Computed values

Compound; Case; Theory; Remark; Result
cubic yttrium sesquioxide; complex formed by zirconium substituting for yttrium and a missing oxygen atom, charge 0, spin 1/2, on the Y site with 6 O at a mean 2.28 Å, about C1 symmetry, nucleus: Y with 5 O at 2.23 to 2.32 Å, 4.3 Å from the atom with the most spin; HSE; -; "net spin within the atom's Voronoi cell 0.084 electrons; net s-electron spin within the atom's projector augmented-wave sphere 0.007 electrons; p-orbital spin population in the atom's PAW sphere 0.018 electrons; atomic d spin population ρd (PAW sphere) 0.028 electrons; f component of the site's PAW-sphere spin magnetisation 0.001 electrons"
gaseous CdO; name: cadmium monoxide; G0W0@ωB97X-D3(BJ)//ωB97X-D3(BJ); "not checked against measurements; spin-contaminated"; "binding energy of occupied level 8, counted from the highest, with levels of like energy grouped 18.7 eV; binding energy of occupied level 9, counted from the highest, with levels of like energy grouped 26.4 eV; binding energy of occupied level 10, counted from the highest, with levels of like energy grouped 28.0 eV"
C2H5* on Si-terminated HfSi(210) (cell axes b < c < a); -; optB88-vdW//rev-vdW-DF2; the same calculation in rev-vdW-DF2 missed its lab check; ΔE_form (ref. CH4(g) and H2(g)) 1.12 eV
SiO2(101) surface in the α-cristobalite phase with a silanol number of 4.9 OH/nm² (single silanols); etch step (*O)3Si(CH3) + CF3(g) → (*O)3Si(CH2•) + CHF3(g) (CF3• taking H), simulation cell of 1.63 nm²; HSE06-D3(BJ)//r²SCAN+rVV10 with a CCSD(T) cluster correction; not checked against measurements; "E_ads of the reactant (negative if bound) -0.19 eV; reaction energy from separated reactants to separated products -0.21 eV; reaction energy ΔEr (free reactants to adsorbed products, desorption excluded) -0.45 eV; desorption energy of the gas-phase product 0.24 eV"